Calculated properties

compound; space group; system; functional; calculated bandgap [eV]; experiment
Ge2Se3Sn; P-3m1; -0.5% biaxial strain parallel to (0001); r²SCAN; 0.00; -
NbRh; Pmma; [010], [100] shear strain component = +1.5%; PBE; 0.00; unstrained NbRh (B19, Pmma): band gap 0 eV (a metal, no gap)
GeI3Tl; Pm-3m; -; HSE06@PBE; 0.58; -
ordered AlAs0.25Sb0.75; I-42m; +1.2% biaxial strain parallel to (001); PBE0@PBE; 2.10; -
ordered MoS0.25Se1.75; P3m1; -0.8% biaxial strain parallel to (0001); HSE06@PBE; 1.05; -
hexagonal WSi2; P6222; +2.4% biaxial strain in the (0001) plane; HSEsol; 0.43; WSi2 (hexagonal, P6222): band gap 0.4 eV (film, thermal gap from intrinsic region above 800 K, metastable phase, sheet resistivity vs temperature)
Mo2S2SeTe; P3m1; -2% axial strain in the [0001] direction; PBE0@PBE; 1.38; -
perovskite cesium cadmium fluoride; -; -1% biaxial strain parallel to (001); HSE06@PBE; 5.24; -